- BaRh₂In, slab model of the (101̄0) surface, approximately 12 Å thick, indexed in the ordered unit cell, with Ir on the outermost Rh sites: LDA work function 2.83 eV
- (110)-oriented CaIr₂Sn₂ surface (P4/nmm, #129), 6.5 Å thick: SCAN+rVV10 density of states within about 0.2 eV of the Fermi level 0.521 states/eV per atom
- Re₂SSeTe₂, Po atom occupying a S lattice site in a sheet, 1 of 6 replaced: HISS (remark: doubtful: the cell isn't fully relaxed) electron affinity 3.82 eV
- Cs₂RbTiF₆ (I4/m, #87), Cl atom occupying a F lattice site (6-fold site), 1 of 18 replaced: optPBE-vdW (remark: doubtful: it includes the strain energy of another functional's geometry) substitution energy 2.11 eV
- BaLaAu₄, slab model of the (112̄0) surface, approximately 7 Å thick, indexed in the ordered unit cell, with Cu on the outermost Au sites: HSE06 calculated band gap 0.00 eV
- (010)-oriented ordered Mg₀.₂Zn₀.₈O surface (Immm, #71), 6.4 Å thick: LDA (remark: doubtful: the cell isn't fully relaxed) ionization energy 5.22 eV
- YPdSn (P6̄2m, #189): r2SCAN energy of formation -1.00 eV/atom
- MoWNi₄Si₆ (Pm, #6): WC density of states within about 0.4 eV of the Fermi level 0.265 states/eV per atom